First-principles data

We ran r2SCAN+rVV10 on Ag2HgGeS4 [Pc] and found that its lowest frequency by r2SCAN with dispersion forces among the optical phonons at the zone's centre and the waves that double the cell is 16 cm⁻¹.